Computed values

Q: What does ωB97M-V/SMD//B3LYP-D4 with no outer waters give for [Pt(CH₃N₅)(OH)₄(H₂O)] in water (octahedral, singlet, ligand bound by 1 ring N, protonated at ring N; ligand, in any protonation state: 5-aminotetrazolate)?
A: The E_HOMO is -9.498 eV, the LUMO energy (may be a diffuse state) is 0.351 eV, the Gibbs energy of solvation in a continuum solvent is -171.2 kJ mol⁻¹ and the dipole moment is 12.47 D.

Task: estimate the ωB97M-V/SMD//B3LYP-D4 with no outer waters result for aqueous [Ce(C10H13N2O8)(H2O)2] (distorted dodecahedral, doublet, ligand bound by 2 amine N and 4 carboxyl O, protonated at carboxyl O; ligand, in any protonation state: ethylenediaminetetraacetate).
Answer: E_HOMO -8.473 eV, LUMO energy (may be a diffuse state) 0.483 eV, Gibbs energy of solvation in a continuum solvent -333.6 kJ mol⁻¹ and dipole moment 22.09 D

Task: estimate the ωB97M-V/SMD//B3LYP-D4 with no outer waters result for aqueous [Cu(C3H5O3)(H2O)2] (distorted T-shaped, singlet, ligand bound by 1 carboxyl O, protonated at alcohol O; ligand, in any protonation state: L-lactate).
Answer: E_HOMO -8.655 eV, LUMO energy (may be a diffuse state) 0.580 eV, Gibbs energy of solvation in a continuum solvent -96.7 kJ mol⁻¹ and dipole moment 11.53 D

Q: What does ωB97M-V/SMD//B3LYP-D4 with no outer waters give for [Cu(C₆H₅N₃)₂(H₂O)₄]²⁺(aq) (octahedral, doublet, ligand bound by 2 ring N, protonated at ring N ×2; ligand, in any protonation state: benzotriazole)?
A: The E_HOMO is -9.362 eV, the LUMO energy (may be a diffuse state) is -0.883 eV, the Gibbs energy of solvation in a continuum solvent is -715.5 kJ mol⁻¹ and the μ about the COM is 5.09 D.

Q: What does ωB97M-V/SMD//B3LYP-D4 with no outer waters give for the aqueous [Au(NH₂OH)₂]⁺ ion (linear, singlet, ligand bound by 2 amine N, protonated at O on N ×2; ligand, in any protonation state: hydroxylamine)?
A: The E_HOMO is -9.983 eV, the LUMO energy (may be a diffuse state) is 0.899 eV, the Gibbs energy of solvation in a continuum solvent is -285.3 kJ mol⁻¹ and the μ about the COM is 3.65 D.

Q: What does ωB97M-V/SMD//B3LYP-D4 with no outer waters give for aqueous [Zr(C7H4O3)(H2O)6]²⁺ (square antiprismatic, singlet, ligand bound by 1 carboxyl O and 1 phenolic O; ligand, in any protonation state: salicylate)?
A: The E_HOMO is -8.725 eV, the LUMO energy (may be a diffuse state) is 0.308 eV, the Gibbs energy of solvation in a continuum solvent is -1021.8 kJ mol⁻¹ and the μ about the COM is 29.23 D.

Q: What does ωB97M-V/SMD//B3LYP-D4 with no outer waters give for [Pd(CH₂N₅)(OH)(H₂O)₂] in water (square planar, singlet, ligand bound by 1 ring N; ligand, in any protonation state: 5-aminotetrazolate)?
A: The E_HOMO is -8.687 eV, the LUMO energy (may be a diffuse state) is 0.224 eV, the Gibbs energy of solvation in a continuum solvent is -147.1 kJ mol⁻¹ and the dipole moment is 15.00 D.

Task: estimate the ωB97M-V/SMD//B3LYP-D4 with no outer waters result for [TeO₃]²⁻(aq) (three-coordinate pyramidal, singlet).
Answer: E_HOMO -8.458 eV, LUMO energy (may be a diffuse state) 1.069 eV, Gibbs energy of solvation in a continuum solvent -1015.0 kJ mol⁻¹ and μ about the COM 9.84 D

Task: estimate the ωB97M-V/SMD//B3LYP-D4 with no outer waters result for aqueous [Hf(C6H5O)(OH)5]²⁻ (octahedral, singlet, ligand bound by 1 phenolic O; ligand, in any protonation state: phenolate).
Answer: E_HOMO -7.992 eV, LUMO energy (may be a diffuse state) 0.913 eV, Gibbs energy of solvation in a continuum solvent -858.2 kJ mol⁻¹ and μ about the COM 7.27 D

Q: What does ωB97M-V/SMD//B3LYP-D4 with no outer waters give for the aqueous [Cu(H₂O₂)(O₂)(H₂O)₄]⁺ ion (octahedral, triplet, ligand bound by 1 O and 1 OH, protonated at O and coordinated O; ligand, in any protonation state: peroxide) (remark: a ligand is largely a radical, so the oxidation state is only formal)?
A: The E_HOMO is -8.781 eV, the LUMO energy (may be a diffuse state) is -0.848 eV, the Gibbs energy of solvation in a continuum solvent is -338.4 kJ mol⁻¹ and the μ about the COM is 9.38 D.

Q: What does ωB97M-V/SMD//B3LYP-D4 with no outer waters give for [Ta(C₆H₄O₂)₂(OH)₂]- in aqueous media (distorted octahedral, singlet, ligand bound by 4 phenolic O; ligand, in any protonation state: catecholate)?
A: The E_HOMO is -7.738 eV, the LUMO energy (may be a diffuse state) is 0.827 eV, the Gibbs energy of solvation in a continuum solvent is -222.7 kJ mol⁻¹ and the μ about the COM is 0.69 D.

Task: estimate the ωB97M-V/SMD//B3LYP-D4 with no outer waters result for [TaOF₂(OH)₂(H₂O)]- in aqueous media (S = 0 state in a distorted octahedral environment).
Answer: E_HOMO -10.579 eV, LUMO energy (may be a diffuse state) 0.824 eV, Gibbs energy of solvation in a continuum solvent -342.7 kJ mol⁻¹ and μ about the COM 9.79 D